Computed values

formula & space group & theory & result \\
\hline
C1 Nb1 Tl1 Zr1 & P-6m2, no. 187 & r2SCAN meta-GGA & current spin polarization P (majority minus minority) 0.0 % \\
Co1 Er1 Si2 & Cmcm, no. 63 & r²SCAN+rVV10 & current spin polarization P (majority minus minority) 0.0 %; rms Fermi velocity 5.69 10⁵ m/s; lowest Drude plasma frequency in any crystal direction 2.76 eV; electron mean free path–resistivity product λρ_0 12.5 10⁻¹⁶ Ω m²; resistivity–mean free path product along the most favorable axis 8.4 10⁻¹⁶ Ω m²; product of bulk resistivity and mean free path along the least favourable axis 33.9 10⁻¹⁶ Ω m² \\
Ac1 B1 Ir1 & Cmce, no. 64 & DFT (PBE) & current spin polarization P (majority minus minority) 0.0 % \\
Y5Ge3 & P63/mcm & r2SCAN meta-GGA & current spin polarization P (majority minus minority) 0.0 %; lowest Drude plasma frequency in any crystal direction 1.56 eV; intraband plasma frequency maximised over crystal directions 1.77 eV; electron mean free path–resistivity product λρ_0 44.0 10⁻¹⁶ Ω m²; resistivity–mean free path product along the most favorable axis 32.8 10⁻¹⁶ Ω m²; product of bulk resistivity and mean free path along the least favourable axis 53.1 10⁻¹⁶ Ω m² \\
Pr4 Pt5 Sr1 & Cmcm, no. 63 & r2SCAN meta-GGA & current spin polarization P (majority minus minority) 0.0 %; difference between the maximum and minimum plasma frequencies 3.09 eV \\
Lu2 Ni2 Pb1 & Cmmm, no. 65 & r²SCAN+rVV10 & current spin polarization P (majority minus minority) 0.0 %; rms Fermi velocity 5.31 10⁵ m/s; lowest Drude plasma frequency in any crystal direction 2.12 eV; electron mean free path–resistivity product λρ_0 14.0 10⁻¹⁶ Ω m²; resistivity–mean free path product along the most favorable axis 10.2 10⁻¹⁶ Ω m²; product of bulk resistivity and mean free path along the least favourable axis 48.1 10⁻¹⁶ Ω m² \\
Na6SnAs & P-6m2 & r2SCAN meta-GGA & current spin polarization P (majority minus minority) 0.0 %; lowest Drude plasma frequency in any crystal direction 0.39 eV; intraband plasma frequency maximised over crystal directions 2.87 eV; electron mean free path–resistivity product λρ_0 40.4 10⁻¹⁶ Ω m²; resistivity–mean free path product along the most favorable axis 27.3 10⁻¹⁶ Ω m²; rms Fermi velocity 4.19 10⁵ m/s \\
Ca1 Ge2 Pt1 & Cmcm, no. 63 & r²SCAN+rVV10 & current spin polarization P (majority minus minority) 0.0 %; rms Fermi velocity 5.76 10⁵ m/s; lowest Drude plasma frequency in any crystal direction 2.93 eV; electron mean free path–resistivity product λρ_0 22.2 10⁻¹⁶ Ω m²; resistivity–mean free path product along the most favorable axis 15.8 10⁻¹⁶ Ω m²; product of bulk resistivity and mean free path along the least favourable axis 30.3 10⁻¹⁶ Ω m² \\